DFT results

At the r2SCAN+rVV10 level, IrBa6P2Br3 (C2/m) shows a calculated VBM–CBM gap of 1.8 eV.
According to HSE06, K3Sc3PaS8 (R-3m) has a calculated VBM–CBM gap of 1.4 eV.
According to HSE06, WOI3 (P42/mnm) has a calculated VBM–CBM gap of 1.1 eV.
According to HSE06, Pu3AcK4O12 (I4/mmm) has a calculated VBM–CBM gap of 2.1 eV.
At the r2SCAN level, Nb2Co6B (Fm-3m) shows a calculated VBM–CBM gap of 0.0 eV.
At the HSE06 level, ScVF7 (Cmcm) shows a calculated VBM–CBM gap of 3.7 eV.
According to HSE06, Ti5Bi4Sr2O18 (P1) has a calculated VBM–CBM gap of 3.9 eV.
According to r2SCAN+rVV10, Pu3BiK4S8 (R-3m) has a calculated VBM–CBM gap of 0.9 eV.